## AlGa₅Sb₃P₃ (Cm, monoclinic)
PBE+D3(BJ) results
remark: doubtful: it includes the strain energy of another functional's geometry
energy of mixing ΔE_mix (reference states: Ga₅AlSb₆ and Ga₅AlP₆, both in space group Cm): 41.39 meV atom⁻¹

## Ga5AlSb5P (Cm)
PBE+D3(BJ) results
remark: doubtful: it includes the strain energy of another functional's geometry
energy of mixing ΔE_mix (reference states: Ga₅AlSb₆ and Ga₅AlP₆, both in space group Cm): 29.58 meV atom⁻¹